{"formula": "tetragonal CoMnYSi2", "sg": "I-4m2", "xc": "DFT (r2SCAN)", "450 nm reflectance [%]": 45, "550 nm reflectance [%]": 45, "633 nm reflectance [%]": 45, "650 nm reflectance [%]": 45}
{"formula": "tetragonal AuMoTiHf", "sg": "P4mm", "xc": "DFT (r2SCAN)", "450 nm reflectance [%]": 53, "550 nm reflectance [%]": 56, "633 nm reflectance [%]": 51, "650 nm reflectance [%]": 51}
{"formula": "cubic La6CBi2N", "sg": "Fm-3m", "xc": "r2SCAN+rVV10", "450 nm reflectance [%]": 31, "550 nm reflectance [%]": 23, "633 nm reflectance [%]": 36, "650 nm reflectance [%]": 37}
{"formula": "Ru4ZnAl5", "sg": "P4/mmm", "xc": "DFT (r2SCAN)", "450 nm reflectance [%]": 40, "550 nm reflectance [%]": 43, "633 nm reflectance [%]": 44, "650 nm reflectance [%]": 43}
{"formula": "rhombohedral SnPd2Ca", "sg": "R-3m", "xc": "DFT (r2SCAN)", "450 nm reflectance [%]": 38, "550 nm reflectance [%]": 46, "633 nm reflectance [%]": 51, "650 nm reflectance [%]": 53}
{"formula": "tetragonal ZnMn2V", "sg": "P4/mmm", "xc": "DFT (r2SCAN)", "450 nm reflectance [%]": 52, "550 nm reflectance [%]": 50, "633 nm reflectance [%]": 50, "650 nm reflectance [%]": 50}
{"formula": "rhombohedral AlGa2Ni4Sc", "sg": "R-3m", "xc": "DFT (r2SCAN)", "450 nm reflectance [%]": 42, "550 nm reflectance [%]": 49, "633 nm reflectance [%]": 50, "650 nm reflectance [%]": 50}
{"formula": "ScTi2Mo", "sg": "P4/mmm", "xc": "DFT (r2SCAN)", "450 nm reflectance [%]": 52, "550 nm reflectance [%]": 54, "633 nm reflectance [%]": 51, "650 nm reflectance [%]": 51}
{"formula": "Ba2Ag4GeBi3", "sg": "P-4m2", "xc": "r2SCAN+rVV10", "450 nm reflectance [%]": 42, "550 nm reflectance [%]": 41, "633 nm reflectance [%]": 38, "650 nm reflectance [%]": 37}
{"formula": "Heusler InAg2Tm", "xc": "DFT (r2SCAN)", "450 nm reflectance [%]": 53, "550 nm reflectance [%]": 63, "633 nm reflectance [%]": 57, "650 nm reflectance [%]": 57}
{"formula": "tetragonal Pd7MnTe2", "sg": "I4/mmm", "xc": "DFT (r2SCAN)", "450 nm reflectance [%]": 55, "550 nm reflectance [%]": 61, "633 nm reflectance [%]": 61, "650 nm reflectance [%]": 62}
{"formula": "orthorhombic Sn4Sc3", "sg": "Cmcm", "xc": "DFT (r2SCAN)", "450 nm reflectance [%]": 50, "550 nm reflectance [%]": 49, "633 nm reflectance [%]": 50, "650 nm reflectance [%]": 50}
{"formula": "monoclinic Zn4Pd2La3", "sg": "C2/m", "xc": "DFT (r2SCAN)", "450 nm reflectance [%]": 44, "550 nm reflectance [%]": 60, "633 nm reflectance [%]": 72, "650 nm reflectance [%]": 74}
{"formula": "BaNiPdGe2", "sg": "I-4m2", "xc": "DFT (r2SCAN)", "450 nm reflectance [%]": 42, "550 nm reflectance [%]": 40, "633 nm reflectance [%]": 54, "650 nm reflectance [%]": 57}
{"formula": "NiIrGe2", "sg": "P21/m", "xc": "DFT (r2SCAN)", "450 nm reflectance [%]": 48, "550 nm reflectance [%]": 47, "633 nm reflectance [%]": 49, "650 nm reflectance [%]": 49}
{"formula": "Hf2CoNi", "sg": "Fm-3m", "xc": "DFT (r2SCAN)", "450 nm reflectance [%]": 41, "550 nm reflectance [%]": 47, "633 nm reflectance [%]": 48, "650 nm reflectance [%]": 49}
{"formula": "monoclinic Pd6Sr2Sb", "sg": "C2/m", "xc": "DFT (r2SCAN)", "450 nm reflectance [%]": 47, "550 nm reflectance [%]": 50, "633 nm reflectance [%]": 54, "650 nm reflectance [%]": 54}
{"formula": "Y3Ag3SbS8", "sg": "R-3m", "xc": "DFT (r2SCAN)", "450 nm reflectance [%]": 27, "550 nm reflectance [%]": 26, "633 nm reflectance [%]": 23, "650 nm reflectance [%]": 23}
{"formula": "tetragonal Ga5Sc4La", "sg": "P4/mmm", "xc": "DFT (r2SCAN)", "450 nm reflectance [%]": 58, "550 nm reflectance [%]": 58, "633 nm reflectance [%]": 58, "650 nm reflectance [%]": 59}
{"formula": "orthorhombic Sc4NS2", "sg": "Cmmm", "xc": "DFT (r2SCAN)", "450 nm reflectance [%]": 37, "550 nm reflectance [%]": 41, "633 nm reflectance [%]": 46, "650 nm reflectance [%]": 48}
{"formula": "BaIrGa3", "sg": "Imma", "xc": "DFT (r2SCAN)", "450 nm reflectance [%]": 54, "550 nm reflectance [%]": 50, "633 nm reflectance [%]": 50, "650 nm reflectance [%]": 50}
{"formula": "orthorhombic SnInAu2", "sg": "Pmmn", "xc": "DFT (r2SCAN)", "450 nm reflectance [%]": 76, "550 nm reflectance [%]": 78, "633 nm reflectance [%]": 77, "650 nm reflectance [%]": 76}
{"formula": "orthorhombic NbHf3B4", "sg": "Amm2", "xc": "DFT (r2SCAN)", "450 nm reflectance [%]": 40, "550 nm reflectance [%]": 47, "633 nm reflectance [%]": 50, "650 nm reflectance [%]": 50}
{"formula": "Nb4GaSb2", "sg": "I4/mcm", "xc": "DFT (r2SCAN)", "450 nm reflectance [%]": 50, "550 nm reflectance [%]": 51, "633 nm reflectance [%]": 53, "650 nm reflectance [%]": 53}